Calculations on B$_{4}$PAs$_{2}$Sb (space group #160) with DFT (LDA) yield a hole mass (harmonic mean over directions) of 0.290 m_e.
Calculations on H$_{O}$ (site 3 of 3) in thortveitite-type Sc$_{2}$Si$_{2}$O$_{7}$ (substitution level 1/21) with DFT-PBEsol yield a substitution energy of 6.47 eV.
Calculations on W$_{6}$MoNb (space group #47) with DFT (r2SCAN) yield a lattice constant a of 3.176 Å, a lattice constant b of 4.511 Å, a lattice constant c of 8.980 Å, a density of 16.67 g/cm³, a mean distance to the nearest neighbour of 2.735 Å and a mean distance from Mo to its 8 nearest neighbours of 2.747 Å.
With DFT (r2SCAN), we obtain for a (11$\bar{2}$0) surface slab of PdSe$_{2}$ (roughly 8 Å in thickness, outermost Pd sites occupied by Pt) a density of states within about 0.2 eV of the Fermi level of 0.565 states/eV per atom.
With rVV10, we obtain for Sb$_{S}$ (site 1 of 4) in Al$_{3}$Ga$_{5}$Se$_{4}$S$_{4}$ (space group #156) (substitution level 1/12) a substitution energy of 2.76 eV.
With hybrid DFT (HSE06), we obtain for a (11-20) film of AuSnAs (about 8 Å thick (on the ordered crystal's own axes)) a density of states within about 0.2 eV of the Fermi level of 0.375 states/eV per atom.
With r2SCAN+D3(BJ), we obtain for Pt$_{In}$ in zinc-blende InAs (space group #216) (substitution level 1/16) (remark: doubtful: the moment doesn't fit the electron count, so bands are partly filled on this k-mesh) a net spin moment of the cell of 1.824 μB and a largest spin moment on one atom of 0.482 μB.
Calculations on the (100) surface of AlAu$_{2}$Ba$_{6}$ (space group #69) (5.7 Å thick) with DFT (r2SCAN) yield a surface energy of 0.39 J/m².
With hybrid DFT (HSE06), we obtain for a sheet of Pt2SSe2Te (space group P21) (1 layer) (remark: doubtful) an electron affinity of 3.73 eV.
With DFT (r2SCAN), we obtain for C$_{i}^{0}$ in CrV$_{4}$Ti (space group #12) (supercell of 24 atoms) a density of states within about 0.4 eV of the Fermi level of 1.275 states/eV per atom.
With DFT-PBEsol, we obtain for Si$_{Ga}$ (next to 4 Cu, 9 Ga and 1 Sc) in Ga$_{7}$Cu$_{5}$Sc (space group #8) (substitution level 1/14) a density of states within about 0.4 eV of the Fermi level of 0.266 states/eV per atom.
With OFR2, we obtain for Mg substituting for Ti in TiV3 (space group Fm-3m) (1 in 8) a density of states within about 0.4 eV of the Fermi level of 1.702 states/eV per atom.